Computed values

vdW-DF-cx predicts that ordered Mg0.5Zn0.5O (No. 6) ((010) plane strained biaxially by -1%) has a direction-averaged hole mass m_h (harmonic mean) of 0.938 m₀.

PET-OMAD-S (machine-learned potential) gives TiTaN2 (No. 141) a lowest ω_opt(Γ) (< 0 if imaginary) of -114.2 cm⁻¹.

GW (G0W0 from PBE) gives AlN (F-43m) (+0.8% uniaxial strain along [111]) a calculated energy gap of 4.6 eV. In the lab, unstrained AlN (zincblende, F-43m) shows a band gap of 5.34 eV.

RPBE predicts that Ba3Zr3Sn2C2 (No. 115) has an atomic volume of 27 Å3/atom.